DFT results

monoclinic B3AlN3Sb in Pm; DFT-r2SCAN; formation energy -0.4 eV atom⁻¹
tetragonal Fe2MnPdNi4 in P4/mmm; HSE03; net magnetization 1.6 μB/atom
trigonal Ni4CuIn5 in P3m1; PET-OMat-S (machine-learned potential); lowest zone-center optical phonon frequency (negative if imaginary) 12.89 cm-1
tetragonal MnRh5Au2 in I4/mmm; DFT-PBEsol (remark: not the ground state); formation energy 0.0 eV atom⁻¹
fluorite americium dioxide, +0.75% isotropic strain within the (001) plane; DFT-r2SCAN (remark: doubtful); electronic density of states near the Fermi level (within about 0.2 eV) 0.720 states/eV per atom; average Fermi velocity 2.420 10⁵ m/s; spin polarization near the Fermi level 100 %
hexagonal CaCdOS in P6_3mc, uniaxial strain ∥ [0001]: +1.5%; DFT-HSE06; theoretical lowest direct bandgap 2.742 eV
full-Heusler ZrCo2Ga in Fm-3m, -1% isotropic strain within the (001) plane; DFT (LDA); electronic density of states near the Fermi level (within about 0.2 eV) 0.769 states/eV per atom; average Fermi velocity 2.521 10⁵ m/s; spin polarization near the Fermi level 19.07 %; highest spin moment of any atom 0.341 μB; ΔE vs. the undeformed cell 1.898 meV/atom; half-trace of the in-plane stress tensor (compression negative) -1.497 GPa
Sc5Sb4Se in I4/m; SOGGA (remark: doubtful: it includes the strain energy of another functional's geometry); formation energy -1.1 eV atom⁻¹
tetragonal Cu2IrAl3 in P4/mmm; DFT (LDA); electronic density of states near the Fermi level (within about 0.2 eV) 0.327 states/eV per atom
TiPtSi in P63mc; rev-vdW-DF2 (remark: doubtful: it includes the strain energy of another functional's geometry); formation energy -0.9 eV atom⁻¹
ThCr2Si2-type BaPd2As2, under 3 GPa pressure; DFT-HSE06; electronic density of states near the Fermi level (within about 0.2 eV) 0.345 states/eV per atom
CuAsTe3 in Cmc21; DFT-HSE06; cell volume per atom 28 Å^3/atom